crystal & symmetry & case & method & remark & result \\
\hline
Mn2GeI6 & - & neutral Mn on the Ge site (MnGe) in a sheet, 36-atom cell & r²SCAN+rVV10 & not the ground state & net spin moment of the cell 45 μB; largest spin moment on one atom 4.664 μB \\
Ti3Cu4Ge2 & P31m & neutral Cu on the Ti site (CuTi), 27-atom cell & r²SCAN & - & density of states within about 0.4 eV of the Fermi level 0.521 states/eV per atom \\
Na2Pb2S3 & P-1 & Sn incorporated on the Pb sublattice (SnPb), 1 in 10 & PET-MAD-S 1.6 (machine-learned potential) & - & substitution energy 0.47 eV \\
VW7Mo4Pd4 & I4mm & - & HSE & - & volume 15.2 Å³ per atom \\
BaPdZnAl & R3m & (11-20) surface, 10.9 Å film & r²SCAN & - & surface energy 0.83 J/m² \\
NiB & I41/amd & (110) surface, 6.2 Å film & DFT-LDA & - & work function 5.66 eV \\
TiP2O6F2 & P-3 & 2D sheet, 2 layers & r²SCAN & - & electron affinity 5.13 eV \\
BaAl2Te4 & P4/nbm & (100) surface, 16.9 Å film & GGA-PBEsol & - & surface energy 0.22 J/m² \\